Relaxed structures from a DFT study of a regular Al-O bond near the interface of Al2O3 on 4H-SiC(0001)

They can include metastable forms and reference structures, such as a clean host or a free molecule. Learned potentials proposed many of the starting structures, and made any amorphous part.

A reaction's end (Al50C75FH5O81Si75), relaxed in HSE06:
287
Lattice="11.0974 0 0 -0.4268 11.0892 0 0.2194 0.2714 24.2736" pbc="T T T"
C 8.167 0.8 0.119
C 10.314 3.085 0.221
C 7.302 3.749 0.219
C 4.271 4.445 0.188
C 6.48 6.659 0.226
C 0.425 8.215 0.201
C 5.58 9.631 0.185
C 0.046 0.095 0.291
C 5.162 1.522 0.325
C 3.423 7.522 0.282
C 8.666 8.914 0.256
C 2.581 10.483 0.274
C 2.205 2.341 0.384
C 1.279 5.235 0.353
C 9.449 5.982 0.428
Si 6.476 0.269 0.805
Si 8.595 2.522 0.793
Si 5.596 3.274 0.85
Si 4.731 6.198 0.77
Si 6.884 8.404 0.798
Si 0.446 1.844 0.886
Si 7.722 5.452 0.908
Si 1.69 7.019 0.856
Si 3.912 9.215 0.906
Si 0.864 9.902 0.882
Si 8.989 10.684 0.856
Si 3.478 1.074 0.993
Si 2.622 4.061 1.007
Si 10.694 4.743 1.048
Si 9.904 7.704 0.985
C 6.457 0.303 2.729
C 8.586 2.525 2.729
C 4.724 6.231 2.71
C 6.893 8.443 2.719
C 3.459 1.062 2.837
C 0.476 1.808 2.783
C 5.589 3.274 2.757
C 7.72 5.475 2.795
C 1.736 6.97 2.77
C 9.869 7.71 2.844
C 3.878 9.211 2.782
C 0.901 9.929 2.778
C 9.008 10.672 2.758
C 2.602 4.031 2.853
C 10.705 4.745 2.884
Si 1.74 0.562 3.42
Si 9.854 1.307 3.397
Si 6.879 2.033 3.369
Si 3.897 2.795 3.438
Si 8.984 4.238 3.435
Si 6.003 5.002 3.39
Si 3.033 5.766 3.413
Si 8.147 7.209 3.408
Si 5.172 7.953 3.36
Si 2.173 8.694 3.408
Si 10.285 9.445 3.416
Si 7.302 10.167 3.378
Si 4.332 10.916 3.416
Si 0.895 3.515 3.463
Si 0.047 6.482 3.46
C 1.742 0.562 5.309
C 9.852 1.307 5.302
C 6.868 2.038 5.282
C 3.884 2.786 5.322
C 0.895 3.514 5.34
C 8.991 4.25 5.325
C 6.003 5.003 5.289
C 3.029 5.749 5.306
C 0.042 6.475 5.34
C 8.141 7.216 5.303
C 5.162 7.955 5.272
C 2.173 8.69 5.305
C 10.282 9.443 5.307
C 7.295 10.17 5.28
C 4.314 10.913 5.304
Si 6.447 0.313 5.917
Si 3.454 1.054 5.924
Si 0.461 1.789 5.942
Si 8.564 2.529 5.94
Si 5.595 3.278 5.922
Si 2.603 4.023 5.942
Si 10.705 4.744 5.949
Si 7.709 5.492 5.924
Si 4.733 6.237 5.923
Si 1.751 6.966 5.946
Si 9.849 7.713 5.926
Si 6.862 8.451 5.917
Si 3.884 9.185 5.92
Si 0.894 9.923 5.925
Si 8.995 10.669 5.92
C 6.436 0.313 7.805
C 3.45 1.052 7.805
C 0.462 1.787 7.829
C 8.556 2.533 7.839
C 5.591 3.283 7.808
C 2.595 4.021 7.83
C 10.701 4.739 7.836
C 7.711 5.499 7.807
C 4.728 6.237 7.813
C 1.748 6.951 7.833
C 9.849 7.709 7.81
C 6.855 8.457 7.81
C 3.876 9.187 7.815
C 0.895 9.912 7.806
C 8.991 10.668 7.811
Si 5.161 1.555 8.424
Si 2.182 2.29 8.439
Si 4.309 4.509 8.447
Si 9.417 5.979 8.436
Si 6.434 6.73 8.445
Si 0.469 8.185 8.43
Si 8.563 8.941 8.435
Si 2.594 10.42 8.446
Si 10.711 11.138 8.432
Si 8.129 0.801 8.454
Si 10.27 3.013 8.465
Si 7.282 3.792 8.469
Si 1.303 5.231 8.486
Si 3.451 7.465 8.457
Si 5.576 9.685 8.461
C 5.157 1.565 10.291
C 2.192 2.295 10.328
C 4.301 4.508 10.341
C 9.419 5.984 10.311
C 6.425 6.744 10.32
C 0.476 8.161 10.317
C 8.565 8.936 10.334
C 2.584 10.425 10.348
C 10.717 11.114 10.311
C 8.116 0.791 10.362
C 10.259 2.991 10.366
C 7.279 3.822 10.383
C 1.281 5.209 10.417
C 3.438 7.467 10.357
C 5.562 9.691 10.372
Si 9.857 7.697 10.835
Si 3.466 1.068 10.929
Si 0.49 1.753 10.899
Si 8.522 2.533 10.913
Si 4.736 6.237 10.938
Si 9.004 10.657 10.922
Si 6.39 0.331 10.981
Si 5.573 3.275 10.97
Si 2.606 4.008 10.962
Si 10.626 4.721 11.023
Si 7.719 5.585 11.029
Si 1.749 6.93 10.978
Si 6.838 8.455 10.985
Si 3.856 9.193 10.979
Si 0.888 9.875 10.951
H 0.637 1.651 12.348
H 4.711 6.215 12.433
O 6.197 0.453 12.625
O 3.572 1.124 12.591
O 8.347 2.518 12.56
O 5.522 3.149 12.624
O 2.743 4.017 12.632
O 10.343 4.725 12.618
O 7.82 5.883 12.628
O 1.851 6.908 12.64
O 9.875 7.734 12.584
O 6.856 8.418 12.588
O 3.734 9.31 12.635
O 0.861 9.617 12.588
O 9.129 10.639 12.555
H 10.299 6.94 12.978
Al 4.246 10.94 13.542
Al 6.825 2.264 13.639
Al 7.871 7.428 13.596
Al 3.729 2.751 13.675
Al 2.096 8.535 13.685
Al 9.627 0.822 13.822
Al 9.346 3.765 13.763
Al 10.323 9.35 13.784
O 10.444 2.351 13.879
Al 2.658 5.461 13.924
O 10.575 11 14.468
O 7.994 0.987 14.575
O 4.996 1.738 14.598
O 7.68 3.77 14.583
O 8.734 8.809 14.556
O 2.746 10.272 14.622
O 2.094 1.899 14.704
O 3.963 4.336 14.735
O 2.995 7.127 14.72
O 0.602 8.69 14.811
O 1.374 4.678 14.892
Al 0.612 2.959 14.999
F 10.277 6.604 14.98
Al 1.174 11.241 14.957
O 5.232 10.368 15.11
O 7.451 6.794 15.219
O 10.155 4.162 15.405
Al 7.526 5.11 15.769
Al 6.712 11.149 15.759
Al 0.171 5.554 15.892
Al 3.893 9.606 16.063
Al 8.212 8.367 16.216
Al 4.779 1.362 16.297
Al 4.377 4.356 16.434
Al 2.954 7.162 16.493
O 11.1 2.24 16.552
Al 0.484 8.554 16.637
O 0.713 10.778 16.649
O 6.458 1.401 16.838
O 6.172 4.334 16.763
O 1.156 6.813 16.804
O 4.601 8.007 16.85
O 2.383 8.889 16.821
O 7.44 10.009 16.864
O 4.068 2.744 17.149
O 8.74 5.189 17.103
O 9.779 8.464 17.114
O 3.595 11.08 17.061
Al 9.985 3.612 17.166
O 3.31 5.527 17.275
O 0.25 4.709 17.602
Al 0.326 1.014 17.736
Al 6.919 2.906 17.727
O 7.346 7.488 17.701
Al 2.008 10.449 17.857
O 8.647 2.686 17.969
Al 5.698 7.822 18.227
Al 1.77 5.301 18.294
Al 8.7 6.481 18.297
O 1.991 1.071 18.452
O 9.687 11.105 18.513
Al 3.315 2.181 18.638
O 0.637 9.071 18.6
Al 7.219 10.329 18.656
Al 9.933 9.124 18.924
O 5.621 9.525 18.89
O 10.82 2.322 19.116
O 2.369 3.619 19.163
Al 9.24 1.453 19.32
O 2.774 9.961 19.343
O 7.483 0.861 19.432
O 6.223 3.482 19.357
O 9.854 7.261 19.379
O 4.667 1.224 19.499
O 5.426 6.485 19.517
O 8.228 9.293 19.614
O 8.204 5.501 19.704
O 1.687 6.465 19.675
Al 4.365 10.494 19.665
Al 1.817 8.415 19.832
Al 6.546 5.149 19.933
Al 1.037 2.858 20.076
Al 5.894 2.132 20.502
O 3.403 8.108 20.626
Al 9.46 6.309 20.88
O 10.236 9.727 20.998
O 1.543 1.404 21.076
Al 4.461 6.881 21.055
O 9.624 1.195 21.187
O 0.647 4.185 21.161
Al 1.502 5.816 21.395
Al 8.537 9.2 21.399
O 4.529 10.333 21.436
Al 11.163 0.314 21.495
O 1.397 9.089 21.512
O 4.413 2.597 21.614
O 3.43 5.48 21.602
O 11.029 6.856 21.726
O 8.3 7.402 21.681
O 7.196 2.349 21.796
O 6.486 5.166 21.763
O 5.747 7.882 21.865
O 7.275 10.376 21.949
O 9.248 4.707 22.014
Al 3.051 9.329 22.03
Al 2.986 1.455 22.15
Al 8.272 0.955 22.362
Al 7.671 3.972 22.525
Al -0.006 8.559 22.502
Al 5.765 9.603 22.489
Al 3.92 4.091 22.636
Al 6.918 6.801 22.567
Al 10.839 4.219 22.724
O 2.773 10.972 23.05
O 3.55 8.078 23.15
O 9.342 9.14 23.134
O 0.375 0.354 23.154
O 2.617 2.826 23.207
O 1.232 5.254 23.211
H 5.354 1.788 23.506
H 9.72 6.3 23.613
